DFT results

Q: What does HSE06 + transition-state theory with a kT/h prefactor give for a regular Si-Si bond near the interface of nitrided SiO2 on Si(001) (1.2 Å into the Si from interface 1, total charge 0, reaction: Si-Si + HF → Si-F + H-Si) (remark: one path at one site in one model; not checked against measurements)?
A: The log10(kf/s⁻¹) with zero-point energy correction at 125 °C is -6.3, the log10(kf/s⁻¹) with zero-point energy correction at 400 °C is 1.8, the log10 of the reverse-reaction rate per second with zero-point vibrational energy correction, 125 °C is -9.0 and the log10 of the reverse-reaction rate per second with zero-point vibrational energy correction, 400 °C is 0.2.

Task: estimate the scalar-relativistic ωB97M-V result for an isolated neutral Ar–I atom pair (state: lowest found, energy reference: free atoms) (remark: not checked against measurements).
Answer: energy relative to the separated atoms at R = 0.25 Å 9869.1 eV, energy relative to the separated atoms at R = 0.3 Å 6525.8 eV, energy relative to the separated atoms at R = 0.35 Å 4405.0 eV, energy relative to the separated atoms at R = 0.4 Å 3097.9 eV, energy relative to the separated atoms at R = 0.45 Å 2258.2 eV and energy relative to the separated atoms at R = 0.5 Å 1698.5 eV

Q: What does collision-limit rate theory on ωB97M-V//ωB97X-D3(BJ) give for the gas-phase reaction Ru(cyclo[CHCHCHCHN])(EtCp) + SiF(OSiH3)3 → Ru(EtCp)F + Si(OSiH3)3(cyclo[NCHCHCHCH]) (second reactant: a molecular model of a fluoride; surface modeled: silica) (remark: not checked against measurements; no saddle was found, and the real rate may be far lower)?
A: The log10 k∞ at 100 °C (upper limit, k∞ in cm³ molecule⁻¹ s⁻¹) is -41.0, the log10 k∞ at 200 °C (upper limit, k∞ in cm³ molecule⁻¹ s⁻¹) is -34.0, the log10 k∞ at 300 °C (upper limit, k∞ in cm³ molecule⁻¹ s⁻¹) is -29.5 and the log10 k∞ at 400 °C (upper limit, k∞ in cm³ molecule⁻¹ s⁻¹) is -26.3.

Task: estimate the HSE06 result for an Ga3≡N• dangling bond near the SiO2/polar GaN interfaces (0.8 Å into the GaN from interface 2, the N face, (000-1), of GaN against SiO2, total charge 0, reaction: N• + H2 → N-H + H) (remark: one path at one site in one model; not checked against measurements).
Answer: energy change from the isolated neutral dangling bond and gaseous H2 to the initial state 0.01 eV, formation energy of the final state from the neutral dangling bond and gas-phase H2 -0.46 eV and asymptotic reaction energy (separated reactants to separated products) -0.47 eV

Q: What does harmonic transition-state theory on optB88-vdW//rev-vdW-DF2 give for the reaction NiCl* → Ni* + Cl* on Al/Ni-terminated NiAl(110) (remark: the same calculation in rev-vdW-DF2 missed its lab check on barriers)?
A: The log10 of the forward rate coefficient in s⁻¹ at 200 °C is 8.0, the log10 of the forward rate coefficient in s⁻¹ at 300 °C is 8.8, the log10 of the forward rate coefficient in s⁻¹ at 400 °C is 9.4 and the log10 kb (s⁻¹ per site, unit coverages) at 300 °C is 12.4.

Task: estimate the r2SCAN+rVV10 on rescaled rev-vdW-DF2 geometries result for interstitial O in the subsurface of Al-terminated Al3Ta(110) (weakest-bound of 7 O_ads per cell (10.0 nm⁻²) taken to its lowest-energy O_sub site ≤ 2.15 Å deep, the rest remaining O_ads) (remark: the same calculation in rev-vdW-DF2 missed its lab check on pure metals; metastable, as a structure with another adatom moved lies over 1 eV lower; reference state: metastable, as a structure with one of the layer's atoms under the surface lies lower).
Answer: energy relative to the O adatom 0.04 eV

Task: estimate the r2SCAN+rVV10 result for (Ca, V)-codoped AlN in the rocksalt structure (33.3% and 16.7% of cation sites, respectively) (stress-free, Al24Ca16V8N48 SQS supercell, one configuration) (remark: this method missed its lab check).
Answer: energy relative to the wurtzite phase 103.4 meV per formula unit

Task: estimate the RPBE//rev-vdW-DF2 result for RuCl(CO)2(ads) → RuCl(CO)(ads) + CO(ads) on RuAl(100) with Al termination (remark: this method puts whole depositions too far uphill).
Answer: ΔEr (each adsorbed species calculated separately) 1.12 eV

Q: What does r2SCAN give for silicon-site boron (B_Si) in PtSi in Pnma (remark: not checked against measurements; the crystal distorts easily, so it may depend on the cell)?
A: The formation energy above that of the most favorable B site, at the Pt-rich extreme where the formation energy of a native defect falls to zero is 0.00 eV, the formation energy above that of the most favorable B site, at the Si-rich extreme where the formation energy of a native defect falls to zero is 0.63 eV and the relative formation energy of B (most stable site = 0) at chemical potentials midway between the two limits is 0.08 eV.

Task: estimate the r2SCAN result for a free-standing 1.24 nm diameter [110] nanowire of Ir in Fm-3m (23 atoms per repeat).
Answer: proportion of bulk bonds up to 3.27 Å long missing from the unrelaxed as-cut structure 20 % and undercoordinated atom fraction (as cut, before relaxation) 61 %

Task: estimate the transition-state theory on rev-vdW-DF2//r2SCAN+rVV10 result for the reaction [C5H7O2]* + RuCp2 → C5H5* + [C5H7O2]Ru(C5H5)* (RuCp2 = bis(cyclopentadienyl)ruthenium) at a full inhibitor layer of acetylacetone (enol) (bound by Hacac → C5H7O2* + ½ H2; 3.4 per nm²), less one molecule per cell, on clean TiN(100) (1.78 nm² supercell, gas pressure 10 Pa) (remark: not checked against measurements; from a constrained structure, not a true saddle; with estimated vibrations).
Answer: log k (base 10, k in s⁻¹) for the surface reaction from the adsorbed state at 250 °C -36.1

Q: What does ωB97M(2)//PBE0-D3(BJ) give for the gas-phase reaction SiF3(NHMe) → SiF3 + NHMe (remark: not checked against measurements)?
A: The bond dissociation enthalpy (BDE) at 298 K is 470.2 kJ mol⁻¹.

Task: estimate the LAK ΔSCF on r2SCAN geometries result for an O atom (bonded to 1 Si at 1.61 Å and 1 Ta at 2.02 Å with an angle of 132°; 2.1 Å into the amorphous SiO2 from the electrode's outer plane) in a stack of amorphous SiO2 film with TaN(001) top and bottom electrodes and 4.0 × 10¹⁴ cm⁻² of extra oxygen (remark: atoms' shifts narrowly missed their lab check; one small model of the interface; the shift's zero is unsure by a few tenths of an eV).
Answer: O 1s peak shift toward higher binding energy from the average position in a-SiO2 at 3 to 5.5 Å from the metal surface -1.59 eV

Task: estimate the HSE06 result for the tungsten interstitial (W_i) in hafnon (HfSiO4) (chemical potentials referenced to the elemental phases) (remark: a lower state may be missing; an unsure finite-size correction; a hybrid suits this metal reservoir poorly; not checked against measurements).
Answer: E_f(q = +6, EF = E_VBM) -9.83 eV

Task: estimate the PBEsol ΔSCF on r2SCAN geometries result for titanium-site magnesium next to the hydrogen interstitial (Mg_Ti–H_i) in anatase TiO2 (charge -1, atom: O with 1 H at 0.98 Å, 2 Ti at 2.07 to 2.08 Å and 1 Mg at 2.13 Å, 1.0 Å from the defect) (remark: such values missed their lab check).
Answer: O 1s core-level shift relative to the perfect crystal 1.33 eV

Task: estimate the optB88-vdW//rev-vdW-DF2 result for *CH3N(CH3)CHCH(CH3)O → *CH3N(CH2)CHCH(CH3)O + *H on NiSi2(111) (Si-terminated) (remark: not checked against measurements).
Answer: ΔEr (each adsorbed species calculated separately) -0.24 eV